Crystal & Space group & Functional & Result \\
\hline
La3Al2VO9 & C2/m, no. 12 & r²SCAN + spin-orbit coupling & magnetocrystalline anisotropy (MCA) 0.0021 meV per magnetic atom \\
AgGaCr4S8 & F-43m, no. 216 & r²SCAN + spin-orbit coupling & magnetocrystalline anisotropy (MCA) -0.019 meV per magnetic atom \\
La5Co2Ni & I4/mcm, no. 140 & r²SCAN + spin-orbit coupling & magnetocrystalline anisotropy (MCA) -0.20 meV per magnetic atom \\
Mn2Co5SnB2 & P4/mbm, no. 127 & r²SCAN + spin-orbit coupling & magnetocrystalline anisotropy (MCA) 0.098 meV per magnetic atom \\
Li3MnCr2Se6 & C2/m, no. 12 & r²SCAN + spin-orbit coupling & magnetocrystalline anisotropy (MCA) 0.19 meV per magnetic atom \\
Zr6VBi2 & P-62m, no. 189 & r²SCAN + spin-orbit coupling & magnetocrystalline anisotropy (MCA) -0.18 meV per magnetic atom \\
V2RuRh & Amm2, no. 38 & r²SCAN + spin-orbit coupling & magnetocrystalline anisotropy (MCA) 0.035 meV per magnetic atom \\
Ti6Mn5Co & Immm, no. 71 & r²SCAN + spin-orbit coupling & magnetocrystalline anisotropy (MCA) 0.0026 meV per magnetic atom; μ₀H_a 0.14 T \\
CrGaAl & P42/mmc, no. 131 & r²SCAN + spin-orbit coupling & magnetocrystalline anisotropy (MCA) -0.071 meV per magnetic atom \\
VMn3Rh4 & Pmmm, no. 47 & r²SCAN + spin-orbit coupling & magnetocrystalline anisotropy (MCA) 0.17 meV per magnetic atom \\
Pd14CuGa & Amm2, no. 38 & r²SCAN + spin-orbit coupling & magnetocrystalline anisotropy (MCA) 0.024 meV per magnetic atom \\
AgMn2InTe4 & I-42m, no. 121 & r²SCAN + spin-orbit coupling & magnetocrystalline anisotropy (MCA) -0.090 meV per magnetic atom \\
Cd3MnCl8 & R-3m & r²SCAN + spin-orbit coupling & magnetocrystalline anisotropy (MCA) 0.0010 meV per magnetic atom \\
Mn(IO3)2 & P21, no. 4 & r²SCAN + spin-orbit coupling & magnetocrystalline anisotropy (MCA) 0.20 meV per magnetic atom \\
FeCo2CuN & P4/mmm, no. 123 & r²SCAN + spin-orbit coupling & magnetocrystalline anisotropy (MCA) -0.19 meV per magnetic atom \\
MnPd5Zn6 & Immm & r²SCAN + spin-orbit coupling & magnetocrystalline anisotropy (MCA) 0.14 meV per magnetic atom \\